First-principles data

GaMgPd2Sr in I-4m2 by r²SCAN => width of the photon-energy range with hyperbolic dispersion 0.00 eV, absorptive part ε2 of the interband dielectric function averaged from 800 to 2500 nm 36